With r2SCAN meta-GGA, we obtain for IrPdSb4 [P2_1/c, no. 14] a resistivity times mean free path along worst axis of 27.2 ×10⁻¹⁶ Ω m².